DFT-r2SCAN predicts that Sn₅GeSi₄C₂ (Cm, no. 8) (-2% biaxial strain in the (001) plane) has a longest distance from Ge to its first shell of neighbours of 2.134 Å and a strain normal to the (001) plane of 0.881 %.
DFT-r2SCAN predicts that Ba₂Zn₄Al₂SiGe (Amm2, no. 38) has a longest distance from Ge to its first shell of neighbours of 2.694 Å.
DFT-r2SCAN gives Si₆CSn₂Ge₃ (C2, no. 5) (-0.8% biaxial strain in the (001) plane) a longest distance from Ge to its first shell of neighbours of 2.524 Å and a strain normal to the (001) plane of 0.471 %.
DFT-r2SCAN predicts that Ba₂CuNiGe₆ (Amm2, no. 38) (at 8 GPa) has a longest distance from Ge to its first shell of neighbours of 2.665 Å and a change in volume of -8.783 %.
DFT-PBEsol predicts that GeSi₅ (Imm2, no. 44) (+1% uniaxial strain along [001]) has a longest distance from Ge to its first shell of neighbours of 2.404 Å and a mean transverse strain of -0.275 %.
rVV10 gives In₂PbGeTe₂ (Cm, no. 8) (+3% biaxial strain in the (001) plane) a longest distance from Ge to its first shell of neighbours of 2.807 Å and a strain normal to the (001) plane of -2.082 %.
DFT-r2SCAN predicts that La2ZrScGe2 (Immm) has a longest distance from Ge to its first shell of neighbours of 3.338 Å.
DFT-r2SCAN predicts that ZrSi2-type HfGe₂ (+1% uniaxial strain along [001]) has a longest distance from Ge to its first shell of neighbours of 2.871 Å and a mean transverse strain of -0.286 %.
DFT-r2SCAN predicts that TiGeSi2O8 (Immm) (-1.6% biaxial strain in the (001) plane) has a longest distance from Ge to its first shell of neighbours of 1.956 Å and a strain normal to the (001) plane of 0.393 %.
DFT-r2SCAN predicts that SnGeO₄ (Cmmm, no. 65) (-1.5% biaxial strain in the (001) plane) has a longest distance from Ge to its first shell of neighbours of 1.945 Å and a strain normal to the (001) plane of 1.097 %.
DFT-r2SCAN gives Bi2GeO5 (Cmc21) (-0.75% biaxial strain in the (100) plane) a longest distance from Ge to its first shell of neighbours of 1.796 Å and a strain normal to the (100) plane of 0.544 %.
DFT-r2SCAN gives Sn₂GePb₅ (Cmm2, no. 35) (+2% biaxial strain in the (001) plane) a longest distance from Ge to its first shell of neighbours of 2.806 Å and a strain normal to the (001) plane of -2.461 %.
DFT-HSE06 predicts that Cd₄SnGeO₈ (C2/m, no. 12) (+0.5% biaxial strain in the (010) plane) has a longest distance from Ge to its first shell of neighbours of 2.007 Å and a strain normal to the (010) plane of -0.560 %.
DFT-r2SCAN predicts that SnGe₃C₂ (Cm, no. 8) (at 2 GPa) has a longest distance from Ge to its first shell of neighbours of 2.052 Å and a change in volume of -1.939 %.
DFT-r2SCAN predicts that HfZrTi₂Ta₄Ge₄ (Amm2, no. 38) (at 16 GPa) has a longest distance from Ge to its first shell of neighbours of 2.731 Å and a change in volume of -8.160 %.
DFT-r2SCAN predicts that BaSrPt₂Ge₆ (Amm2, no. 38) (-1.5% uniaxial strain along [001]) has a longest distance from Ge to its first shell of neighbours of 2.730 Å.
DFT-r2SCAN gives Sn₂Si₂CGe₃ (Amm2, no. 38) (-1.5% uniaxial strain along [001]) a longest distance from Ge to its first shell of neighbours of 2.588 Å and a mean transverse strain of 0.443 %.
r2SCAN+rVV10 predicts that Ge₃O₄ (P2₁/c, no. 14) has a longest distance from Ge to its first shell of neighbours of 1.929 Å.
r2SCAN+D3(BJ) predicts that GeTe2 (P21/c) (at 3 GPa) has a longest distance from Ge to its first shell of neighbours of 2.616 Å and a change in volume of -13.14 %.
DFT-r2SCAN gives BaCu₂GeSe₄ (I222, no. 23) (+1.5% biaxial strain in the (001) plane) a longest distance from Ge to its first shell of neighbours of 2.388 Å and a strain normal to the (001) plane of -1.184 %.
DFT-r2SCAN gives Sn₃SiGe₄ (Cm, no. 8) (-3% uniaxial strain along [001]) a longest distance from Ge to its first shell of neighbours of 2.656 Å and a mean transverse strain of 0.781 %.
DFT-r2SCAN predicts that BiSbGeO₅ (Cm, no. 8) (+1.6% uniaxial strain along [001]) has a longest distance from Ge to its first shell of neighbours of 1.796 Å and a mean transverse strain of -0.260 %.